We ran r2SCAN+rVV10 on layered hexagonal (held flat) Al0.67Sc0.33N with La on 8.33% of the cation sites (clamped to the wurtzite phase's (0001) plane at +1% biaxial strain, one quasi-random Al28Sc16La4N48 cell) and found that its mean Bader net atomic charge on aluminum is 2.50 e, its mean Bader net atomic charge on scandium is 1.86 e, its mean Bader net atomic charge on lanthanum is 1.74 e and its mean Bader net atomic charge on nitrogen is -2.22 e.
We ran TASK on a threefold-coordinated C atom (Si_3≡C•) near the interface of SiO2 on polar 4H-SiC faces (0.9 Å into the 4H-SiC from interface 2, the C face, (000-1), of 4H-SiC against SiO2) (remark: one site in one model; the same calculation in HSE06 failed its lab check) and found that its ε(0/-1) − E_VBM, 4H-SiC is 1.47 eV.
We ran r2SCAN+rVV10 on w-AlN:Sb with Sb at 25% of cation sites (stress-free, one quasi-random Al36Sb12N48 cell) and found that its ECN(Al) is 4.0, its mean bond length of aluminum atoms is 1.914 Å, its ECN(Sb) is 3.2, its mean bond length of antimony atoms is 2.131 Å, its ECN(N) is 3.6 and its mean bond length of nitrogen atoms is 1.939 Å.
When a Zn atom (bonded to 4 O; 3.85 Å from the defect) at an O vacancy (charge 0; the missing O was bonded to 2 In and 2 Ga; nearest metals In at 2.1 Å, In at 2.1 Å, Ga at 2.1 Å, Ga at 2.4 Å and In at 3.5 Å) in amorphous In-Ga-Zn-O (In:Ga:Zn = 3:2:1) is calculated with LAK on r2SCAN geometries (remark: such values missed their lab check; a learned potential made the glass), the C_Q (e²qQ/h) of ⁶⁷Zn is 20.9 MHz.
We ran rev-vdW-DF2 on the decomposition reaction Ni(CO)4(g) → Ni(s) + 4CO(g) (remark: this method missed its lab check, putting depositions too far uphill) and found that its E_elec(products) − E_elec(reactants) is 2.85 eV, its ΔG_rxn (200 °C, each gas at 1 bar) is 0.69 eV, its ΔG_rxn (300 °C, each gas at 1 bar) is 0.28 eV and its ΔG_rxn (400 °C, each gas at 1 bar) is -0.12 eV.
When gaseous W(CO)2(NH3) (name: amminedicarbonyltungsten) is calculated with ωB97X-D3(BJ), the Hirshfeld charge on W is 0.13 e, the Hirshfeld q_min(CO ligand) is -0.24 e, the highest sum of the C and O Hirshfeld charges within one carbonyl ligand is -0.19 e, the net Hirshfeld charge on coordinated NH₃ is 0.31 e, the Hirshfeld N_α − N_β for the W atom is 1.77 and the min. Hirshfeld spin on one CO ligand is 0.05.
When CCHCHCHO adsorbed on W(110) is calculated with rev-vdW-DF2 (remark: this method missed its lab check), the E_form (ref. CH4(g), H2O(g), H2(g)) is 2.24 eV.
When an ordered monolayer of the alcohol C10H5F17O (R-OH → RO* + H*, R = 1H,1H,2H,2H-perfluorodecyl, H* on a surface anion) on clean (-111) surface of monoclinic HfO2 is calculated with rev-vdW-DF2 (remark: this kind of calculation missed its lab check; at one density or more, protons moved, so the layer isn't quite the equation's product), the packing density with the lower energy per molecule (2.29 vs. 3.44) is 2.29 molecules/nm².
When an Al atom (bonded to 6 O at 1.85 to 2.04 Å; 2.5 Å into the amorphous Al2O3 from the interface) in a stack of Al2O3 on InGaZnO4 (both amorphous) is calculated with HSE06 (remark: one small model of the interface), the aluminum partial atomic charge (IAO scheme, ground state) is 1.25 e.
When an In atom (neighbours O at 2.13, 2.14, 2.18, 2.20, 2.20 and 2.26 Å; nearest metal Ga at 3.04 Å; 3.17 Å from the defect) at interstitial H (charge +1; as a hydroxyl; nearest metals Ga at 2.4 Å, In at 2.7 Å, Ga at 2.8 Å, In at 2.8 Å and In at 2.8 Å) in amorphous In-Ga-Zn oxide (In:Ga:Zn = 4:2:3) is calculated with HSE06 ΔSCF on r2SCAN geometries (remark: not checked against measurements; a learned potential made the glass; without the cell's charged background, about 0.2 eV higher per unit of positive charge), the In 3d core-level binding energy shift relative to the In average in the defect-free film is -0.43 eV.
We ran r2SCAN+rVV10 on the reaction H* + H* → H2(g) (recombinative desorption) at the two atoms of one dimer (Ge-H and Ge-H) on H-covered Si(001)-2×1, with its top two layers of Ge (2.36 nm² cell) (remark: other bonds change too; the surface rearranged as it relaxed) and found that its ZPE contribution to the activation energy is -0.12 eV and its ΔZPE of reaction (to separated products) is -0.14 eV.
When the band of the torsion of OH bonded to Si (one mode per cell) at the reacting site before the step O-SiHCl2* + H2O → O-SiHCl(OH)* + HCl (earlier: SiHCl3 binds at O-H and loses Cl as HCl) on amorphous SiO2 slab bearing 4.1 OH per square nanometer of surface (1.5 nm² cell) is calculated with r2SCAN+rVV10 (remark: such values missed their lab check in r2SCAN+rVV10; one small patch, and a learned potential made the glass; less sure, as it couples to atoms that were held), the ω_harm is 527 cm⁻¹ and the harmonic vibrational frequency upon H-to-D isotopic substitution is 378 cm⁻¹.
When a Cl atom (bonded to Si; Cl-Si 2.15 Å) of intact adsorbed SiHCl3 on amorphous InGaZnO4 with 6.9 OH per nm² (coverage 0.86 per nm²) is calculated with PBEsol ΔSCF on r2SCAN+rVV10 geometries (remark: not checked against measurements; one small patch, and a learned potential made the glass; the surface is metastable, as it has a lower form; at best metastable, as a reacted form is lower; a bond of the surface opens), the Cl 2p3/2 binding energy minus that of Cl bonded to Si in gaseous SiHCl3 is -3.11 eV.
We ran r2SCAN+rVV10 on the reaction Zr* + F* + HCl(g) → ZrCl* + HF(g) at the added Zr atom (originally bonded to 6 F) on β-ZrF4(100) with one ZrF4 adunit (1.54 nm² cell) (remark: not checked against measurements) and found that its reaction energy of the ligand's uptake is 0.27 eV.
When w-GaN:B with B at 8.33% of cation sites ((0001) film at 0% biaxial strain, one quasi-random Ga44B4N48 cell, lowest unconstrained path found for polarization reversal in 48 formula units) is calculated with r2SCAN+rVV10, the volume per cation site (TS) is 22.03 Å3, the c/a ratio at the saddle point is 1.667 and the theoretical band gap E_g (at the transition state) is 2.44 eV.
When N on O's site in amorphous Ga-Zn oxide (Ga:Zn = 2:1) (at an O site originally bonded to Ga at 1.84 Å, Ga at 1.86 Å, Ga at 1.89 Å) is calculated with r2SCAN (remark: a learned potential made the glass; not checked against measurements, and a related check on crystals missed; a single hole may be bound too weakly; one site in one model), the donor ionization energy (+1/0) is 1.46 eV, the E_CBM - E(0/-1) is 0.78 eV, the E(+1/0) - E_VBM is 0.18 eV and the acceptor ionization energy (0/-1) is 0.85 eV.